Simulation summary

| Compound | System | Functional | Remark | Formation energy referenced to gas-phase CH$_4$, H$_2$O and H$_2$ [eV] |
|---|---|---|---|---|
| HCO on Ru(0001) with 1.3 hfac nm⁻² preadsorbed | 1.59 nm² cell, hfac: hexafluoroacetylacetonate | optB88-vdW//rev-vdW-DF2 | the same calculation in rev-vdW-DF2 missed its lab check on clean surfaces | 1.06 |